DFT results

crystal  case  theory  remark  result
α-cristobalite SiO2(101) with 4.9 single silanols per nm²  reaction O-Hf(OMe)3* + H2S → O-Hf(OMe)2(SH)* + MeOH (co-reactant's ligand exchange; following O-H* + Hf(OMe)4 → O-Hf(OMe)3* + MeOH; the grafted Hf is bonded to one O and one OH of the surface), 1.63 nm² cell  RPBE//r²SCAN+rVV10  not checked against measurements  precursor-state adsorption energy before reaction (negative = bound) 0.16 eV; E_rxn (separated products vs. separated reactants) 0.20 eV; product-complex energy relative to the separated reactants (products adsorbed, not yet desorbed) -0.03 eV; energy cost of desorbing the gaseous product from the surface 0.23 eV
2×1-reconstructed Ge(001), otherwise H-terminated  reaction SiH2I2(g) → SiH2I* + I* (dissociative adsorption) at the two atoms of one dimer (bare Ge and bare Ge), 2.56 nm² cell  HSE06-D3(BJ)//r²SCAN+rVV10 with a ωB97M-V cluster correction  not checked against measurements  precursor-state adsorption energy before reaction (negative = bound) -0.84 eV; reaction energy relative to the separated reactants -2.34 eV